formula	space group	system	functional	remark	result
rhombohedral Be<sub>3</sub>Zn<sub>4</sub>Te<sub>7</sub>	R3m, No. 160	Bi-for-Te substitution (site 5 of 7), 3.57% Bi	r2SCAN	doubtful: the moment doesn't fit the electron count, so bands are partly filled on this k-mesh	net spin moment of the cell 0.557 μB; largest spin moment on one atom 0.093 μB
orthorhombic Nd<sub>2</sub>Cu<sub>2</sub>Cd (110)	Cmmm, No. 65	4.0 Å film	PBEsol+SOC	-	net magnetic moment 1.56 μB per atom
chalcopyrite copper gallium sulfide	I-42d, No. 122	Hf-for-Cu substitution, 1 in 8	PBEsol	doubtful: the moment doesn't fit the electron count, so bands are partly filled on this k-mesh	net spin moment of the cell 1.243 μB; largest spin moment on one atom 0.222 μB
orthorhombic SrLaPd<sub>2</sub>As<sub>2</sub>	Imm2, No. 44	-	r2SCAN	-	density of states within about 0.4 eV of the Fermi level 0.323 states/eV per atom; shear modulus (Hill average) 37.76 GPa; Young's modulus (Hill average) 98.69 GPa; Poisson's ratio (Hill average) 0.307; longitudinal speed of sound in a polycrystal 4.368 km/s; transverse speed of sound in a polycrystal 2.306 km/s